Q: What does HSE06+D3 give for CO₂ (#167) (P = 4 GPa)?
A: The lattice constant a is 9.268 Å, the c-axis lattice parameter is 11.43 Å, the crystal density is 2.062 g/cm3, the mean nearest-neighbour distance is 1.160 Å, the d_min(O–first shell) is 1.160 Å and the longest O bond length in the first coordination shell is 1.160 Å.
In the lab, CO2 (solid, Pa-3) at ambient pressure shows a density of 1.565 g/cm³ (193 K).